Simulation summary

When hexagonal ordered Ta0.5Nb0.5WP2 [P-6m2] is calculated with PBEsol+SOC, the DOS within ~0.2 eV of EF is 0.439 states/eV per atom.